First-principles data

harmonic transition-state theory on rev-vdW-DF2 gives the surface reaction C5H5* → cyclo[CCHCHCHCH]* + H* over Pt(111) (remark: this method missed its lab check on barriers) a log10(k_f/s⁻¹) at 200 °C of 0.6, a log10(k_f/s⁻¹) at 300 °C of 2.9, a log10(k_f/s⁻¹) at 400 °C of 4.5 and a log10 of the reverse rate coefficient in s⁻¹ per surface site at 300 °C, for unit coverages of the reacting species of 8.1. transition-state theory with Eckart tunneling on PW6B95-D3(BJ)//ωB97X-D3(BJ) predicts that the gas-phase silylation Co(acac)2 + SiHCl3 → Co(SiCl3)(acac) + Hacac (Hacac: acetylacetone (enol), acac: acetylacetonate) (remark: not checked against measurements) has a log₁₀[k_∞(100 °C)/(cm³ molec⁻¹ s⁻¹)] of -33.3, a log₁₀[k_∞(200 °C)/(cm³ molec⁻¹ s⁻¹)] of -29.4, a log₁₀[k_∞(300 °C)/(cm³ molec⁻¹ s⁻¹)] of -26.8 and a log₁₀[k_∞(400 °C)/(cm³ molec⁻¹ s⁻¹)] of -25.0. r2SCAN predicts that an ordered alloy with Ir on 1 of 16 Cu sites in Cu in Fm-3m (neutral Cu15Ir cell of symmetry Im-3m, in tension along [110], other stresses relaxed) has a volumetric strain at a tensile strain of 1% of 0.3 %, a volumetric strain at a tensile strain of 2.5% of 0.7 %, a volumetric strain at a tensile strain of 5% of 1.2 %, a volumetric strain at a tensile strain of 6.2% of 1.4 %, a volumetric strain at a tensile strain of 7.5% of 1.5 % and a volumetric strain at a tensile strain of 8.1% of 1.5 %. r2SCAN+rVV10 predicts that the reaction Zr(acnac)3* + F* → Zr vacancy + ZrF(acnac)3(g) (acnac = 4-iminopent-2-en-2-olate) at a top Zr atom (originally bonded to 6 F; already out on the surface, 6.4 Å from its lattice site) on fluorinated (-111) facet of m-ZrO2 carrying 18.0 F per square nanometre (in a rebuilt form of the surface, 1.33 nm² cell) (remark: not checked against measurements; crowded by its periodic images; includes a rearrangement of the surface; the last uptake includes an O atom's return to its site; the surface has many rebuilt forms, and lower ones may exist; the surface is metastable, as it has a lower form) has a desorption energy (E_des) of the etch product of 3.89 eV. harmonic transition-state theory on optB88-vdW//rev-vdW-DF2 gives the reaction AlH(CH3)2* → Al(CH3)2* + H* on Al/Ni-terminated NiAl(110) precovered with 3.0 (EtCp) per nm² (1.64 nm² cell) (remark: the same calculation in rev-vdW-DF2 missed its lab check on clean surfaces' barriers; the layer rearranges into a higher form than its reference, and a lower one may exist; any barrier to entering the layer is left out) a log10 of the reactive sticking coefficient at 300 °C, neglecting site blocking by the layer of 0.0. RPBE on rescaled rev-vdW-DF2 geometries gives inward hopping of H atoms at the stepped (211) facet of Rh (the most weakly bound atom of an adsorbed layer of 15.5 H atoms/nm² (11 per cell), with the others left on the surface, from its most stable site up to 2.15 Å deep to that 2.15 to 4.3 Å deep) (remark: not checked against measurements) an overall activation energy (no ZPE) of 0.41 eV. ωB97M-V//ωB97X-D3(BJ) gives the gas-phase ligand scrambling SiH2(OCH3)2 + SiH4 → 2 SiH3OCH3 (remark: not checked against measurements) a ΔH_rxn at 298 K of 30.3 kJ mol⁻¹, a reaction Gibbs energy Δ_rG at 100 °C and 1 bar of 19.1 kJ mol⁻¹, a reaction Gibbs energy Δ_rG at 200 °C and 1 bar of 15.6 kJ mol⁻¹, a reaction Gibbs energy Δ_rG at 300 °C and 1 bar of 12.0 kJ mol⁻¹ and a reaction Gibbs energy Δ_rG at 400 °C and 1 bar of 8.3 kJ mol⁻¹. RPBE//r2SCAN+rVV10 predicts that the removal of one surface atom as Nb(g) on S-covered Nb(110) at a coverage of 4.3 S atoms/nm², starting from the clean surface (0.92 nm² cell) (remark: not checked against measurements; an upper bound) has a minimum removal energy over the sites sampled, any ligands coming from the surface of 7.55 eV. r2SCAN+rVV10 gives one Ar atom in amorphous As2Se3 network (at one cell's bottleneck, centred 1.71 Å from the nearest atom of the undisturbed glass, closest contact Ar to As 3.07 Å) (remark: a learned potential made the glass; a lower path may be missing; the top is approximate, as no saddle converged) a length of the diffusive jump over the energy barrier of 4.9 Å, a net displacement of the most displaced host atom in the barrier-crossing event of 2.4 Å, a barrier height of that single hop above the higher of its two minima, at coarser numerical settings of 0.10 eV and an E_m of that single hop from its lower-energy site (coarser settings) of 1.09 eV. ωB97M-V/C-PCM//B3LYP-D4 predicts that aqueous Si-N scission with HF as the etching species (SiF3-N(CH3)2 cluster for SiCN) (3 further explicit waters, etchant at 1 mol/L, associative path) (remark: this method missed its lab check; no saddle was found, so a constrained structure stands in for it) has a Gibbs free energy of the fourth transition state (Si-N bond cleavage) relative to the separated reactants at 25 °C of -19.8 kJ mol⁻¹. ωB97X-D3(BJ) gives gaseous In(CH3)2(OOH) a μ_tot of 1.91 D. r2SCAN gives a freestanding [100]-oriented nanowire, 0.73 nm in diameter, of palladium monosilicide in No. 62 (16 atoms per repeat, as Pd8Si8) (remark: not checked against measurements; partly reconstructed from the ideal cut) an excess energy with respect to bulk at 0 K of 0.731 eV atom⁻¹ and an excess energy normalized by the nominal surface area at 0 K of 1.45 J m⁻².